First-principles data

HISS gives interstitial O in amorphous InGaZnO4 of low density (4.75 g/cm³) (remark: a learned potential made the glass; not checked against measurements; it may sooner change its charge at most sites; a lower hop is often missed) a standard deviation over sites of the lowest single-hop barrier (charge 0, the O-O bond passes to another pair of O) of 0.18 eV.
DFT (PBEsol) gives the band of the Ru-O stretch of O bonded to four Ru (one mode per cell) at the reacting site after the step RuCp2 → Ru(C5H5)* + C5H5* on ruthenium(0001) carrying a quarter monolayer of oxygen in hcp hollows, (2×2) (simulation cell of 1.0 nm²) (remark: the product may have lower forms) a ⟨d⟩ of the stretching bonds of 2.039 Å.
HSE06 on r2SCAN geometries gives Co interstitial in a-TiSi2O6 (lowest-energy site per supercell, averaged over supercells) (remark: not checked against measurements; a learned potential made the glass; charge or spin leaves the guest in some cells; this method may prefer other sites) a (0/1+) charge transition level above the VBM of 4.37 eV.
r2SCAN+rVV10 predicts that the band of the O-C stretch of CH3 bonded to O (mixed with the Hf-O stretch of O bonded to C and Hf; the highest in wavenumber of 3 such; one mode per cell) at the reacting site before the step O-Hf(OMe)3* + H2O → O-Hf(OH)(OMe)2* + MeOH (earlier: Hf(OMe)4 monomer binds at O-H and loses OMe as MeOH) on (101) surface of α-cristobalite SiO2 with 4.9 Q³ silanols/nm² (simulation cell of 1.6 nm²) (remark: such values missed their lab check in r2SCAN+rVV10) has a harmonic vibrational wavenumber ν̃ of 1207 cm-1 and a harmonic frequency of the deuterated isotopologue (D replacing H) of 1204 cm-1.
r2SCAN+rVV10 predicts that the etch step (*Ge)2GeBr2 + HBr(g) → (*Ge)GeBr3 + *GeH (HBr breaking the Ge-Ge back bond; once the site has reacted with 1 HBr) on (111) surface of germanium with every outermost atom terminated by a single hydrogen atom (in-plane cell area of 1.25 nm²) has an outward dipole moment of the cell at the TS relative to the unreacted surface of -0.29 e Å, a Hirshfeld charge at the saddle point on the Br atom taking part in the reaction of -0.20 e, a Hirshfeld charge at the saddle point on the H atom taking part in the reaction of -0.04 e and a change in surface-normal dipole per cell with products adsorbed vs. the pre-reaction surface (outward positive) of -0.14 e Å.
RPBE//rev-vdW-DF2 predicts that SiH3N(CH3)2* → N(CH3)2* + SiH3* on I-precovered, Si-terminated Mo3Si(110) (5.9 I/nm²) (A = 1.35 nm²) (remark: the layer rearranges into a higher form than its reference, and a lower one may exist) has an ETS relative to the gas-phase reactant of 3.74 eV.
r2SCAN meta-GGA gives an O atom (bonded to 4 In; 3.00 Å from the defect) at an O vacancy (charge +2; the missing O was bonded to 3 In; nearest metals In at 2.1 Å, In at 2.1 Å, In at 2.7 Å, Zn at 3.0 Å and In at 3.8 Å) in amorphous indium-zinc oxide (5:1 In:Zn) (remark: such values missed their lab check; a learned potential made the glass) a ¹⁷O quadrupolar coupling constant C_Q of 2.66 MHz and an EFG asymmetry parameter η of 0.23.
r2SCAN+rVV10 predicts that SiBr4 adsorbed on bare monoclinic HfO2(-111) (coverage 0.76 per nm², intact) (remark: at best metastable, as a reacted form is lower in r2SCAN+rVV10; a bond of the surface opens) has a shortest adsorbate–surface Br–Hf distance of 2.81 Å, a shortest adsorbate–surface Si–O distance of 1.72 Å and a maximum change in Br–Si bond length upon adsorption of 0.153 Å.
r2SCAN meta-GGA predicts that an O atom (bonded to 3 In; 3.05 Å from the defect) at an O vacancy holding one H (charge -1; as H on metal; the missing O was bonded to 3 In and 1 Ga; nearest metals In at 1.8 Å, Ga at 1.9 Å, In at 2.4 Å, In at 2.8 Å and In at 3.4 Å) in amorphous InGaZnO_x (In/Ga/Zn molar ratio 10/1/1) (remark: not checked against measurements; a learned potential made the glass; it may ionize in a larger cell; metals trap two of the electrons, and in HSE06 such forms are almost never as stable as charge +1; without the cell's charged background, about 0.2 eV higher per unit of positive charge; with the core hole its sign may differ) has an initial-state O 1s binding energy relative to the average for oxygen in the defect-free film of 0.09 eV and a defect-induced initial-state shift in the O 1s binding energy of the same atom of 0.00 eV.
HSE06 hybrid DFT gives N on O's site with added H near the interface of amorphous Al2O3 on amorphous InGa3Zn2O8 (2.5 Å into the amorphous InGa3Zn2O8 from interface 1) (remark: one site in one model; includes a wider rearrangement of the stack; an unsure charge correction; the passivant doesn't stay bonded at the defect; not checked against measurements) a binding energy (positive if bound) relative to interstitial H 5.5 Å into the amorphous InGa3Zn2O8, Fermi level at the VBM of amorphous InGa3Zn2O8 of -0.01 eV and a binding energy versus interstitial H 5.5 Å into amorphous InGa3Zn2O8, positive if bound, EF at the center of the a-InGa3Zn2O8 band gap of -0.01 eV.
r2SCAN meta-GGA gives an O atom (bonded to 1 In and 2 Ga; 3.20 Å from the defect) at an O vacancy (charge +2; the missing O was bonded to 1 In, 1 Ga and 1 Zn; nearest metals Zn at 2.5 Å, In at 2.8 Å, Ga at 2.9 Å, Ga at 3.2 Å and Zn at 3.3 Å) in amorphous InGaZnO_x (In/Ga/Zn molar ratio 1/2/1) (remark: such values missed their lab check; a learned potential made the glass) a ¹⁷O quadrupolar coupling constant C_Q of 6.32 MHz and an EFG asymmetry parameter η of 0.26.
LDA on r2SCAN+rVV10 geometries gives a shorted MIM capacitor with a wurtzite AlN(0001) dielectric and Al(111) electrodes (8 cation planes thick, fcc Al strained to fit the film, abrupt single-domain model, polarized from bottom to top, with one N vacancy in the layer of cation plane 4 from the bottom, one per 58 Å², neutral cell) (remark: not checked against measurements; an electrode reconstructed) an uncorrected vacancy formation energy referenced to N2 at 0 K of 5.81 eV.
r2SCAN meta-GGA gives N on the O site (NO) in anatase TiO2 in I41/amd, No. 141 (μ_tot(q = 0) = 1 μB, μ_tot(q = -1) = 0 μB) (remark: one charge is never the lowest (negative U); the host also self-traps holes; from an extrapolated curve; such barriers missed their lab check, and real ones can be far lower) a classical hole-capture energy barrier from the crossing of the configuration-coordinate curves, initial charge -1 of 0.00 eV.
HSE06 + one-dimensional multiphonon theory gives As on the Ga site (AsGa) in monoclinic Ga2O3 (Ga site with 6 O ligands, mean bond length 2.00 Å, net spin moment 1 μB when the charge is +1 and 0 μB when it is 0, metastable geometry at charge +1) (remark: one charge is never the lowest (negative U); from an extrapolated curve; near or past the s-wave limit, so it only shows fast capture; such values missed their lab check badly, and real capture can be far faster) a direct multiphonon electron capture cross-section at 300 K, charge state +1 of 6.7e-13 cm², a direct multiphonon electron capture cross-section at 150 K, charge state +1 of 1.2e-12 cm², a direct multiphonon electron capture cross-section at 450 K, charge state +1 of 4.7e-13 cm², a direct multiphonon electron capture coefficient at 300 K for the defect in charge state +1 of 1.5e-05 cm³/s and a local Arrhenius activation energy of the electron-capture cross-section σn at about 300 K, trap charge +1 before capture of -0.02 eV.
r2SCAN meta-GGA gives GaSb (F-43m) with Ge on 3.12% of the Sb sites (5.5×10²⁰ cm⁻³) (periodic array of neutral dopants, at the undoped r2SCAN+rVV10 lattice, no spin-orbit coupling) (remark: not checked against measurements) a depth of EF below the valence-band edge for rigid undoped-host bands with the same hole count of 0.254 eV and a density of states at the Fermi energy for a rigid-band model of the pristine host with equal hole density of 3.4e+21 per eV per cm³.
PBEsol ΔSCF on r2SCAN geometries gives Ga on Al's site next to Ge on Al's site in wurtzite AlN in P63mc (charge -1, atom: N with 2 Al at 1.85 to 1.87 Å, 1 Ga at 1.94 Å and 1 Ge at 2.01 Å, 1.9 Å from the defect) (remark: such values missed their lab check) a N 1s binding energy shift with respect to the pristine bulk of -0.57 eV.
DD-PBE0 on HSE06 geometries gives Y on the Hf site complexed with Mg on the Hf site (YHf–MgHf) in HfZrO4 in Pc, No. 7 (polar orthorhombic phase, Hf and Zr in alternate (001) planes, charge 0, spin 1/2, about C1 symmetry, nucleus: Hf with 8 O at 2.04 to 2.63 Å, 2.63 Å from the atom with the most spin) (remark: a lower, rearranged state exists) a spin density integrated over the atom's Voronoi cell of -0.009 electrons.
HSE06 on r2SCAN geometries gives an O atom (bonded to 2 In and 1 Ga; 3.13 Å from the defect) at an O vacancy (charge +2; the missing O was bonded to 1 In and 2 Ga; nearest metals Ga at 1.7 Å, In at 2.3 Å, Ga at 2.9 Å, Ga at 3.0 Å and In at 3.5 Å) in amorphous InGaZnO_x (In/Ga/Zn molar ratio 3/2/1) (remark: such values missed their lab check; a learned potential made the glass) a ¹⁷O quadrupolar coupling constant C_Q of 4.87 MHz.
optB86b-vdW on r2SCAN geometries predicts that a substitutional Sb atom (SbW) in W in Im-3m, No. 229 (remark: not checked against measurements) has a dissolution energy of Sb, referenced to bulk Sb of 2.08 eV.
HISS predicts that Ca on the La site (CaLa) in rhombohedral LaAlO3 (μ_tot(q = +1) = 2 μB, μ_tot(q = 0) = 1 μB) (remark: this method missed its lab check) has a (0/1+) charge transition level above the VBM of 0.46 eV and a (0/1+) charge transition level below the CBM of 5.70 eV.
HSE06 + one-dimensional multiphonon theory predicts that N on the O site (NO) in monoclinic ZrO2 in P21/c, No. 14 (O site with 3 Zr ligands, mean bond length 2.09 Å, net spin moment 1 μB when the charge is 0 and 0 μB when it is -1, metastable geometry at charge -1) (remark: one charge is never the lowest (negative U); the host also self-traps holes; other routes probably dominate; such values missed their lab check badly, and real capture can be far faster) has a direct nonradiative multiphonon hole capture cross section at T = 150 K, initial charge state -1 of 4.1e-15 cm².
HSE06 hybrid DFT gives C on Si's site next to Ti on Si's site in β-Si3N4 in P63/m (charge -1, spin 1/2, about Cs symmetry, nucleus: Si with 4 N at 1.73 to 1.74 Å, 4.74 Å from the atom with the most spin) (remark: the isotropic part lacks core polarization) a ²⁹Si principal hyperfine coupling constant (smallest in magnitude) of -3.37 MHz, a ²⁹Si A-tensor principal component of second-largest magnitude of -3.48 MHz and a silicon-29 hyperfine interaction along the principal axis of strongest coupling of -4.49 MHz.
HSE06 on r2SCAN geometries gives an In atom (bonded to 5 O; 2.67 Å from the defect) at interstitial H (charge +1; as a hydroxyl; nearest metals Zn at 2.4 Å, Zn at 2.4 Å, Zn at 2.5 Å, Zn at 2.6 Å and Zn at 2.7 Å) in amorphous In-Zn oxide (In:Zn = 1:5) (remark: such values missed their lab check, which had only other elements; a learned potential made the glass; includes a lasting rearrangement of the glass) an indium-115 quadrupolar coupling C_Q of 199 MHz.
r2SCAN+rVV10 predicts that a top Sn atom (originally bonded to 5 O and 1 F) carrying 1 C2H5 (the surface has 1 F fewer) on SnO2(110) (rutile, fluorinated, F coverage 9.3 nm⁻²) (cell area 1.29 nm²) (remark: a state may be metastable; sensitive to the slab's thickness) has a Bader net atomic charge (NAC) of Sn of 2.26 e, a total ligand charge from Bader analysis of -0.11 e, an outward displacement of the Sn atom of 0.14 Å, a bond length from the Sn atom to its nearest bonded surface atom of 2.14 Å and a number of surface atoms still bonded to the Sn atom of 5.